Simulation summary

Ti2O2N (#15) by r2SCAN -> smallest principal plasma frequency ħω_p 1.95 eV, second-highest principal plasma energy divided by the highest 0.74, solar-weighted absorptance of a planar surface 69 %, visible light transmittance of a film 200 nm thick 5 %, negative of the ratio of the real to the imaginary part of the permittivity at 555 nm 0.00, reflectance at 555 nm 17 %